DFT results

With HSE06, we obtain for Os on Hf's site in monoclinic HfO2 (P21/c) (charge +3, spin 1/2, about C1 symmetry, nucleus: O with 1 Os at 1.84 Å and 2 Hf at 2.31 Å, 1.84 Å from the atom with the most spin) a smallest-magnitude principal value of the ¹⁷O hyperfine tensor of 9.90 MHz, an intermediate-magnitude principal value of the ¹⁷O hyperfine tensor of 10.9 MHz, a principal component of A(¹⁷O) with the largest absolute value of -46.8 MHz and a core correction A1c to the ¹⁷O Fermi-contact hyperfine coupling of 14.3 MHz.